At the PET-OMAD-S (machine-learned potential) level, white tin (Sn) (+2% biaxial strain in the (110) plane) shows an E_strained − E_unstrained of 5.671 meV per atom and an average in-plane normal stress (+ tensile, − compressive) of 1.671 GPa.
At the PBEsol level, Al1 Ca3 O1 (Pm3̄m) (-1% uniaxial strain along [110]) (remark: doubtful: the k-mesh, or the interpolation on it, may be too coarse) shows an E_strained − E_unstrained of 0.683 meV per atom and a σ (uniaxial, tension positive) of -0.955 GPa.
According to PBEsol, As1 In6 N1 P4 (R3) (+2% biaxial strain in the (0001) plane, other dimensions held) has an E_strained − E_unstrained of 9.530 meV per atom and an average in-plane normal stress (+ tensile, − compressive) of 3.068 GPa.
According to BEEF-vdW, Cs2GeCl5I (I4mm) (-0.75% biaxial strain in the (110) plane) has an E_strained − E_unstrained of 0.291 meV per atom and an average in-plane normal stress (+ tensile, − compressive) of -0.118 GPa.
According to LDA, Rb2AuCuSe2 (C2/m) (+2% uniaxial strain along [001]) has an E_strained − E_unstrained of 2.004 meV per atom and a σ (uniaxial, tension positive) of 0.977 GPa.
According to PBEsol, TiAuGa (F-43m) (-3.6% biaxial strain in the (001) plane, other dimensions held) has an E_strained − E_unstrained of 46.62 meV per atom and an average in-plane normal stress (+ tensile, − compressive) of -12.34 GPa.
According to PET-OMAD-S (machine-learned potential), Cu1 Ni2 Pd1 Sc4 (R3̄m) (+3% shear strain between [0001] and [1-100]) has an E_strained − E_unstrained of 1.775 meV per atom and a σ_shear of 1.185 GPa.
At the r2SCAN+SOC level, AgCuCdSiTe4 (I-4) (-1% biaxial strain in the (110) plane) shows an E_strained − E_unstrained of 1.497 meV per atom and an average in-plane normal stress (+ tensile, − compressive) of -0.814 GPa.
At the HISS level, Ag1 In1 Sn2 (P4/mmm) (+4.5% shear strain between [100] and [001]) (remark: doubtful) shows an E_strained − E_unstrained of 1.683 meV per atom.
According to BEEF-vdW, Se8 Sn3 Te1 (R3̄m) (+0.75% shear strain between [11-20] and [0001]) has an E_strained − E_unstrained of 0.013 meV per atom and a σ_shear of 0.017 GPa.
According to r2SCAN, α-B (R-3m) (+2.25% uniaxial strain along [11-20], other dimensions held) has an E_strained − E_unstrained of 4.868 meV per atom and a σ (uniaxial, tension positive) of 9.170 GPa.
At the r2SCAN level, Pb2MgSSe2 (Imm2) (+1.5% uniaxial strain along [100], other dimensions held) shows an E_strained − E_unstrained of 1.756 meV per atom and a σ (uniaxial, tension positive) of 1.444 GPa.
At the PBEsol level, Cs1 In1 O8 W2 (P3̄m1) (-1% biaxial strain in the (10-10) plane) shows an E_strained − E_unstrained of 0.599 meV per atom and an average in-plane normal stress (+ tensile, − compressive) of -0.478 GPa.
According to LDA, Cd1 Mg1 S2 (R3m) (+0.75% biaxial strain in the (0001) plane) has an E_strained − E_unstrained of 0.753 meV per atom and an average in-plane normal stress (+ tensile, − compressive) of 0.803 GPa.
According to r2SCAN, Fr1 O4 Rb2 Ta1 (I4̄2m) (+2% biaxial strain in the (001) plane) has an E_strained − E_unstrained of 2.781 meV per atom and an average in-plane normal stress (+ tensile, − compressive) of 0.950 GPa.
According to LDA, In4 S1 Se5 (Cm) (+1.2% uniaxial strain along [010]) has an E_strained − E_unstrained of 0.843 meV per atom and a σ (uniaxial, tension positive) of 0.926 GPa.
According to r2SCAN+rVV10, Sn2PbGeSe2Te2 (Pm) (+1.6% biaxial strain in the (001) plane, other dimensions held) has an E_strained − E_unstrained of 3.590 meV per atom and an average in-plane normal stress (+ tensile, − compressive) of 1.173 GPa.
At the SevenNet-0 (machine-learned potential) level, Mg1 Se2 Te2 Zn3 (P3m1) (-3.6% biaxial strain in the (0001) plane, other dimensions held) shows an E_strained − E_unstrained of 23.93 meV per atom and an average in-plane normal stress (+ tensile, − compressive) of -4.160 GPa.
At the PET-OMAD-S (machine-learned potential) level, Ge2 Pb1 Sn1 (Pmc2₁) (+1.6% biaxial strain in the (001) plane, other dimensions held) shows an E_strained − E_unstrained of 5.049 meV per atom and an average in-plane normal stress (+ tensile, − compressive) of 1.635 GPa.
According to PET-MAD-S 1.6 (machine-learned potential), Ba1 Cd1 In3 (I4̄m2) (-2% uniaxial strain along [100]) has an E_strained − E_unstrained of 2.129 meV per atom and a σ (uniaxial, tension positive) of -1.146 GPa.
At the PET-OMat-S (machine-learned potential) level, wurtzite AlAs (P63mc) (-3.6% uniaxial strain along [0001], other dimensions held) shows an E_strained − E_unstrained of 13.91 meV per atom and a σ (uniaxial, tension positive) of -5.375 GPa.
According to PBEsol, As1 B6 P2 Sb3 (P3m1) (-2.4% biaxial strain in the (10-10) plane, other dimensions held) has an E_strained − E_unstrained of 19.00 meV per atom and an average in-plane normal stress (+ tensile, − compressive) of -8.981 GPa.
At the r2SCAN level, Al1 Hg2 I4 In1 (P1) (+0.75% biaxial strain in the (001) plane) shows an E_strained − E_unstrained of 0.287 meV per atom and an average in-plane normal stress (+ tensile, − compressive) of 0.176 GPa.
At the PET-MAD-S 1.6 (machine-learned potential) level, Al3 Ga2 N5 (I4/mmm) (+2.4% shear strain between [110] and [001]) shows an E_strained − E_unstrained of 4.205 meV per atom and a σ_shear of 6.423 GPa.